Computed values

compound, space group, method, bulk elastic modulus [GPa], experimental value
MgZnHf2N4, R3m, r2SCAN meta-GGA, 191, -
orthorhombic Ca8O7(O2), Immm, r2SCAN+rVV10, 114, -
Ba2Sc8In2Si2O3, I4/mmm, r2SCAN meta-GGA, 57, -
triclinic Al4Nb3O14, P-1, r2SCAN meta-GGA, 215, -
tetragonal strontium sulphate, I41/a, r2SCAN meta-GGA, 82, SrSO4 (Pnma): bulk modulus = 82 GPa
monoclinic SnGeSi2As4, C2/m, r2SCAN+rVV10, 35, -
monoclinic Ag2In8Sb4As3Te3, C2, r2SCAN meta-GGA, 46, -
tetragonal ZrTeF2, P4/nmm, r2SCAN meta-GGA, 98, -
monoclinic trivanadium heptaoxide, P21/c, r2SCAN+D4, 18, -
In2Ga3Sb3As2, Imm2, r2SCAN+rVV10, 57, -
trigonal Ba3Ga3Ge2NbO14, P321, r2SCAN meta-GGA, 96, -
rhombohedral KNiCu5AlAs2, R3m, r2SCAN meta-GGA, 74, -
tetragonal CsY10O10, I4/mmm, r2SCAN+rVV10, 45, -
trigonal Co2Ga3, P-3m1, r2SCAN meta-GGA, 141, -
orthorhombic HgZn2Te3, Imm2, r2SCAN+rVV10, 49, -
monoclinic NaPb5ScO12, P21/m, r2SCAN+rVV10, 63, -